r²SCAN+SOC gives Ga5Zr3 (Pmmm) a volume of 18.0 Å^3/atom.
DFT (r2SCAN) predicts that RbN3 (P4/mmm) (on the lattice of CsN3) has a computed bandgap energy of 4.18 eV.
DFT (PBEsol) gives ordered Ba0.5Sr0.5Cl2 (P4/mmm) a volume of 29.5 Å^3/atom.
LDA+U gives Mn2Sr2BaO8 (R3m) a highest spin magnetic moment among all atomic sites of 1.754 μ_B.
DFT (r2SCAN) predicts that RbTlSb2S4 (C2) (remark: without LO-TO splitting) has a top zone-centre optical mode of 335 cm^-1.
AM05 predicts that Al2GaIn3N6 (P3m1) (+2.4% biaxial strain in the (0001) plane) has a strain-induced change in total energy of 13.38 meV atom⁻¹ and a direction-averaged in-plane stress σ_ip (positive for tension) of 6.729 GPa.
DFT (r2SCAN) predicts that ZnAgSbO4 (I-4) (remark: without LO-TO splitting) has a top zone-centre optical mode of 744 cm^-1.
PBEsol+D3(BJ) gives Zn3PbSe2Te2 (Cm) an E_form of -0.31 eV per atom.
HISS+SOC predicts that Ta2O5 (Cmmm) has a computed bandgap energy of 4.37 eV. Measurements on Ta2O5 (phase not stated) find a band gap of 3.9 eV.
DFT (r2SCAN) predicts that Ga4AlN2As3 (R3m) (+1% biaxial strain in the (0001) plane, other dimensions held) has a frequency of the lowest Γ-point optical mode (negative values denote imaginary frequencies) of 50.07 cm^-1.
DFT (PBEsol) predicts that Heusler Ru2VSi (at 7.5 GPa) (remark: not the ground state; without LO-TO splitting) has a top zone-centre optical mode of 320 cm^-1.
SCAN predicts that AuNa3O (Pm-3m) (+3% biaxial strain in the (001) plane, other dimensions held) has a computed min. direct gap of 1.320 eV.
DFT (LDA) predicts that BaMoO4 (P21/m) has a computed min. direct gap of 4.130 eV. Measurements on BaMoO4 (scheelite, I41/a) find an optical gap of 4.3 eV (powder, solid-state synthesis at 900 C, crystallite size 154 nm, UV-Vis absorption).
hybrid DFT (HSE06) predicts that InAl3P3Sb (Pmm2) (-3% biaxial strain in the (001) plane) has a unit-cell parameter a of 3.942 Å, a cell length b of 3.943 Å, a unit-cell edge length c of 11.84 Å, a volumetric mass density of 3.704 g cm⁻³, an average nearest-neighbour interatomic distance of 2.422 Å and a minimum first-shell distance around Sb of 2.586 Å.
PET-OMAD-S (machine-learned potential) predicts that SnZnSSe (P2/m) has a volume of 20.8 Å^3/atom.
DFT (PBEsol) gives InZnPS (R3m) an average electron effective mass of 0.11 m_e.
hybrid DFT (HSE06) gives TiY2LaO (P4/mmm) a N(E) within ~0.2 eV of E_F of 1.051 states/eV per atom.
DFT (r2SCAN) predicts that Zn4AuIr2 (Cmmm) has a volume of 15.3 Å^3/atom.
hybrid DFT (HSE06) gives L12 TiPt3 (remark: without LO-TO splitting) a top zone-centre optical mode of 174 cm^-1.
hybrid DFT (HSE06) gives ordered Na0.5Li1.5SrS2 (Cm) (on the lattice of NaLi3Sr2Se4) a computed min. direct gap of 4.005 eV.
HISS predicts that rhombohedral As2Te3 (+1.6% biaxial strain in the (0001) plane, other dimensions held) has a computed bandgap energy of 0.58 eV. Experimentally, unstrained As2Te3 (amorphous) has an optical gap of 0.82 eV (298 K, Tauc extrapolation, quadratic law, optical absorption).
M08-SO predicts that Zr3SSe5 (P3m1) (at 1 GPa) has a computed bandgap energy of 3.10 eV.
rev-vdW-DF2 predicts that SbSeCl (R3m) has a frequency of the lowest Γ-point optical mode (negative values denote imaginary frequencies) of 98.91 cm^-1, a directionally averaged lattice thermal conductivity κ_L at 300 K of 1.891 W/(m·K), a phonon thermal conductivity κ_ph in the plane normal to c at 300 K of 2.486 W/(m·K), a c-axis component of the lattice thermal conductivity tensor at 300 K of 0.702 W/(m·K) and an orientation-averaged phonon thermal conductivity at 300 K for isotopically pure material of 1.900 W/(m·K).
DFT (r2SCAN) gives Ac2AsH2Br (P-3m1) a volume of 23.2 Å^3/atom.